DFT results

LAK + Boltzmann transport with a constant mean free path predicts that KCu4Se3 (space group P4/mmm) (r2SCAN structure) (remark: the same calculation in r2SCAN missed its lab check; so anisotropic that a polycrystal's value can lie far from the mean) has an apparent carrier concentration from the magnitude of the mean Hall coefficient at 295 K of 0.641 ×10²² cm⁻³ and a Hall mobility at 295 K normalized to a 1 nm mean free path of 3.02 cm²/Vs. r2SCAN+SOC + Boltzmann transport with a constant mean free path predicts that L12 LuAl3 (r2SCAN structure) (remark: the same calculation in r2SCAN missed its lab check) has an apparent carrier concentration from the magnitude of the mean Hall coefficient at 295 K of 9.18 ×10²² cm⁻³ and a Hall mobility at 295 K normalized to a 1 nm mean free path of 0.511 cm²/Vs. LAK + Boltzmann transport with a constant mean free path gives NiCaH3 (space group Pm-3m) (r2SCAN structure) (remark: the same calculation in r2SCAN missed its lab check) an apparent carrier concentration from the magnitude of the mean Hall coefficient at 295 K of 3.95 ×10²² cm⁻³ and a Hall mobility at 295 K normalized to a 1 nm mean free path of 1.18 cm²/Vs. r2SCAN+SOC + Boltzmann transport with a constant mean free path gives Pt5MgP (space group P4/mmm) (r2SCAN structure) (remark: the same calculation in r2SCAN missed its lab check) an apparent carrier concentration from the magnitude of the mean Hall coefficient at 295 K of 1.34 ×10²² cm⁻³ and a Hall mobility at 295 K normalized to a 1 nm mean free path of 2.82 cm²/Vs. HSE06 + Boltzmann transport with a constant mean free path predicts that BaCu6As2 (space group P4/mmm) (r2SCAN structure) (remark: the same calculation in r2SCAN missed its lab check) has an apparent carrier concentration from the magnitude of the mean Hall coefficient at 295 K of 2.13 ×10²² cm⁻³ and a Hall mobility at 295 K normalized to a 1 nm mean free path of 1.35 cm²/Vs. r2SCAN + Boltzmann transport with a constant mean free path predicts that Mo3TlTe3 (space group P63/m) (r2SCAN structure) (remark: this method missed its lab check; without dispersion, so weakly bound layers or chains may lie too far apart; its Fermi surface is small, so slight doping could change this greatly; so anisotropic that a polycrystal's value can lie far from the mean; numerically unsure, as it hardly conducts in one direction) has an apparent carrier concentration from the magnitude of the mean Hall coefficient at 295 K of 0.0134 ×10²² cm⁻³. r2SCAN+SOC + Boltzmann transport with a constant mean free path gives α-ThSi2-type LaSi2 (space group I41/amd) (r2SCAN structure) (remark: the same calculation in r2SCAN missed its lab check) an apparent carrier concentration from the magnitude of the mean Hall coefficient at 295 K of 4.34 ×10²² cm⁻³ and a Hall mobility at 295 K normalized to a 1 nm mean free path of 1.00 cm²/Vs. r2SCAN+SOC + Boltzmann transport with a constant mean free path predicts that AgHf2 (space group I4/mmm) (r2SCAN structure) (remark: the same calculation in r2SCAN missed its lab check) has an apparent carrier concentration from the magnitude of the mean Hall coefficient at 295 K of 1.24 ×10²² cm⁻³ and a Hall mobility at 295 K normalized to a 1 nm mean free path of 2.35 cm²/Vs. r2SCAN+SOC + Boltzmann transport with a constant mean free path predicts that Ru5Nb3B2 (space group P4/mbm) (r2SCAN structure) (remark: the same calculation in r2SCAN missed its lab check; so anisotropic that a polycrystal's value can lie far from the mean) has an apparent carrier concentration from the magnitude of the mean Hall coefficient at 295 K of 0.218 ×10²² cm⁻³. r2SCAN+SOC + Boltzmann transport with a constant mean free path gives beta-Ni3Sb (r2SCAN structure) (remark: the same calculation in r2SCAN missed its lab check; the lattice has imaginary phonons at 295 K in one or more functionals) an apparent carrier concentration from the magnitude of the mean Hall coefficient at 295 K of 46.1 ×10²² cm⁻³ and a Hall mobility at 295 K normalized to a 1 nm mean free path of 0.199 cm²/Vs. HSE06 + Boltzmann transport with a constant mean free path gives D024 HfPd3 (space group P63/mmc) (r2SCAN structure) (remark: the same calculation in r2SCAN missed its lab check) an apparent carrier concentration from the magnitude of the mean Hall coefficient at 295 K of 1.94 ×10²² cm⁻³ and a Hall mobility at 295 K normalized to a 1 nm mean free path of 0.874 cm²/Vs. HSE06 + Boltzmann transport with a constant mean free path gives rocksalt LaS (space group Fm-3m) (r2SCAN structure) (remark: the same calculation in r2SCAN missed its lab check; without dispersion, so weakly bound layers or chains may lie too far apart) an apparent carrier concentration from the magnitude of the mean Hall coefficient at 295 K of 2.25 ×10²² cm⁻³ and a Hall mobility at 295 K normalized to a 1 nm mean free path of 2.45 cm²/Vs.